Compound & Space group & Case & Theory & Remark & Result \\
\hline
sinoite (Si2N2O) & - & Ni replacing Si (Ni_Si), total spin moment of 3 μB in the -1 charge state and 2 μB in the -2 charge state & HISS & this method missed its lab check & transition level above valence band (-1/-2) 3.59 eV; transition level below conduction band (-1/-2) 3.84 eV \\
In2O3 in the amorphous state & - & O atom (bonded to 3 In at 2.12 to 2.17 Å), defect-free, melt-quenched sample 6 & r2SCAN meta-GGA & such values missed their lab check; a learned potential made the glass & quadrupole coupling C_Q of ¹⁷O 4.91 MHz; field-gradient asymmetry η 0.70 \\
single Ti adatom on θ-TaN(0001), with a full layer of NH in the places of the next N & - & - & rev-vdW-DF2 & an idealized termination & distance to the nearest H atom (at the easiest hop's saddle) 1.80 Å; height above the clean surface's outermost atom (at the easiest hop's saddle) 0.24 Å; Bader charge (at the easiest hop's saddle) 1.74 e; magnitude of its Hirshfeld spin moment (at the easiest hop's saddle) 0.00 μB \\
rhombohedral Sb2Te3 & R-3m, no. 166 & Ca replacing Sb (Ca_Sb), under the most favourable growth conditions for the dopant, Δμ_Ca = -3.83 eV and Δμ_Sb = -0.33 eV relative to the elemental phases & r2SCAN+rVV10 with HSE06 band edges + a hydrogenic model with r2SCAN's band mass & an unsure finite-size correction; not checked against measurements & formation energy with Fermi level at valence band top (charge 0) 0.36 eV \\
the gas-phase oxidative addition Ni(CO)3 + PH3 → NiH(PH2)(CO)3 & - & - & r2SCAN-D4//ωB97X-D3(BJ) & the same calculation in ωB97M-V missed its lab check on transition metals' reaction enthalpies; a species has a lower, rearranged form & reaction enthalpy at 298 K 21.4 kJ/mol \\
GaN in the flat-layer P6_3/mmc-type hexagonal structure (planarity imposed), 33.3% of cation sites occupied by Lu & - & εxx = εyy = -3% referred to the wurtzite phase's (0001) plane, one SQS realization, Ga32Lu16N48 & r2SCAN+rVV10 & - & volume per cation site 26.79 Å³; c/a ratio 1.791; mean in-plane stress (positive if tensile) -9.1 GPa \\
amorphous InGaZnO4 quenched at 3 K/ps & - & Ga atom (with a share of the trapped electrons; neighbours O at 1.93, 2.03, 2.03 and 2.07 Å; nearest metal Ga at 2.60 Å; 1.21 Å from the defect) at an O vacancy with one H 3.7 Å away (charge -1; as H on metal; the missing O was bonded to 1 In, 1 Ga and 2 Zn; the metals nearest to the vacant site are Ga at 1.2 Å, Ga at 1.7 Å, Ga at 2.8 Å, Zn at 3.0 Å and In at 3.3 Å) & r2SCAN meta-GGA & not checked against measurements; a learned potential made the glass; it may ionize in a larger cell; metals trap two of the electrons, and in HSE06 such forms are almost never as stable as charge +1; without the cell's charged background, about 0.2 eV higher per unit of positive charge; with the core hole its sign may differ & initial-state Ga 1s binding-energy shift (relative to its element's mean in the defect-free film) 0.08 eV; initial-state Ga 1s binding-energy shift (relative to the same atom without the defect) 0.01 eV \\
bilayer of GaSe-type Ga2SeTe (Se-Ga-Ga-Te from the bottom) on SnSe2 in AbC AccA stacking & - & stacking order: bottom → top, anions: uppercase, in-plane lattices: strained to match & optB86b-vdW & not checked against measurements; rough, as the gap is nearly or fully closed & valence band maximum relative to the vacuum above -5.036 eV; conduction band minimum relative to the vacuum above -4.980 eV \\